ZrSn2S4Se2 [Cm] | r2SCAN+D3(BJ) | shortest bond length from Se to its first coordination sphere: 2.650 Å | longest Se–X distance (X = first-shell neighbor): 2.805 Å
S4Se2Sn3 [C2/m] | r2SCAN+D3(BJ) | shortest bond length from Se to its first coordination sphere: 2.678 Å | longest Se–X distance (X = first-shell neighbor): 2.698 Å
Ag2Ga2SSeTe2 [C2] | hybrid DFT (HSE06) | shortest bond length from Se to its first coordination sphere: 2.443 Å | longest Se–X distance (X = first-shell neighbor): 2.760 Å
GaIn3S2Se2 [Cm] | r2SCAN+D3(BJ) | shortest bond length from Se to its first coordination sphere: 2.471 Å | longest Se–X distance (X = first-shell neighbor): 2.676 Å
Mg3SeTe3Zn [Cm] | hybrid DFT (HSE06) | shortest bond length from Se to its first coordination sphere: 2.525 Å | longest Se–X distance (X = first-shell neighbor): 2.640 Å
CdHg5Se2Te4 [Cm] | DFT (r2SCAN) | shortest bond length from Se to its first coordination sphere: 2.669 Å | longest Se–X distance (X = first-shell neighbor): 2.734 Å
SSeTeZn3 [Cm] | DFT (r2SCAN) | shortest bond length from Se to its first coordination sphere: 2.459 Å | longest Se–X distance (X = first-shell neighbor): 2.469 Å
Mo3SSe4Te [Cm] | r2SCAN+D3(BJ) | shortest bond length from Se to its first coordination sphere: 2.513 Å | longest Se–X distance (X = first-shell neighbor): 2.540 Å
β-Ga2Se3 [Cc] | DFT (r2SCAN) | shortest bond length from Se to its first coordination sphere: 2.336 Å | longest Se–X distance (X = first-shell neighbor): 2.470 Å
AcNaSe2Sr2Te2 [P2/m] | DFT (r2SCAN) | shortest bond length from Se to its first coordination sphere: 3.175 Å | longest Se–X distance (X = first-shell neighbor): 3.383 Å
Be2HgZnSe4 (beryllium mercury zinc selenide) [Cm] | DFT (r2SCAN) | shortest bond length from Se to its first coordination sphere: 2.193 Å | longest Se–X distance (X = first-shell neighbor): 2.618 Å